1. AgCs6CuK4Sb4 (space group P2/m): HSE06 heat of formation -0.45 eV per atom